| Formula | Symmetry | System | Method | Remark | Result |
|---|---|---|---|---|---|
| RuSi | No. 221 | point defect Brᵢ, most stable interstitial site, Br with 2 Si + 4 Ru neighbours, Si host atoms relaxed away from ideal sites, relative to gas-phase Br₂ | r2SCAN | not checked against measurements; the small cell strains the interstitial, raising its energy | E_sol (no ZPE) 10.87 eV; ZPE-corrected solution energy 10.90 eV |
| Mo2C | Pbcn | Bi on Mo's site | optB86b-vdW on r2SCAN geometries | not checked against measurements | Bi impurity formation energy, referenced to bulk Bi and bulk Mo 5.22 eV |
| TaSi₂ | No. 180 | C bound to the Si vacancy, C coordination: 5 Si + 5 Ta, vacancy E_f included, reference states: C (diamond) and pure Si | r2SCAN+rVV10 on rescaled r2SCAN geometries | not checked against measurements | E_sol (no ZPE) 3.45 eV |
| TaTiN₂ | No. 141 | point defect Sn_Ta, ordered alloy | PBEsol on r2SCAN geometries | not checked against measurements | Sn impurity formation energy, referenced to bulk Sn and bulk Ta 5.17 eV |
| Ni₃Si | No. 221 | point defect Hf_Ni | optB86b-vdW on r2SCAN geometries | not checked against measurements | Hf impurity formation energy, referenced to bulk Hf and bulk Ni 0.59 eV |
| HfC | Fm-3m | Al on Hf's site, rich limits set by the pure elements or spontaneous vacancies, ignoring other compounds | optB86b-vdW on r2SCAN geometries | not checked against measurements | solution energy of Al under Hf-rich conditions, relative to bulk Al 3.28 eV; solution energy of Al under C-rich conditions, relative to bulk Al 1.87 eV |
| Rh interstitial in a-TeO₂ | - | q = +1, midgap Fermi level, mean over the most stable site in each supercell | DD-PBE0 on r2SCAN geometries | not checked against measurements; a learned potential made the glass | solution energy (atomic Rh reference) -3.89 eV |
| MoP | No. 187 | point defect Be_P | r2SCAN | not checked against measurements | Be impurity formation energy, referenced to bulk Be and bulk P 1.68 eV |
| Nb₄N₃ | No. 139 | point defect Cd_Nb, lowest-energy inequivalent site, rich limits bounded by the elemental phases or spontaneous vacancy formation, competing compounds not considered | r2SCAN | not checked against measurements | solution energy of Cd under Nb-rich conditions, relative to bulk Cd 3.15 eV; solution energy of Cd under N-rich conditions, relative to bulk Cd 1.52 eV |
| extra Pt atom in fluorosilicate glass (SiOF) with 7% F | - | charge 0 e, most stable site in each amorphous cell, cell-averaged | HSE06 on r2SCAN geometries | not checked against measurements; the glass is a bond-switching model | solution energy (atomic Pt reference) -1.33 eV |
| Ti₂N | No. 136 | S bound to the Ti vacancy, S coordinated by 5 Ti and 4 N, vacancy formation energy included, S referenced to S₂ gas and removed Ti to elemental Ti | PBEsol on rescaled r2SCAN geometries | not checked against measurements | E_sol (no ZPE) 1.61 eV; dissolution energy with r2SCAN zero-point correction 1.65 eV |
| vitreous CaMgSi₂O₆ | - | one N2 molecule, lowest-energy site in one cell, centered 1.94 Å from the nearest atom of the pristine glass, shortest contact N–Mg 2.33 Å | rev-vdW-DF2 on r2SCAN+rVV10 geometries | not checked against measurements; a learned potential made the glass; bonds of the glass change | gas insertion energy E_ins (w.r.t. the free gas, negative for binding) 0.68 eV |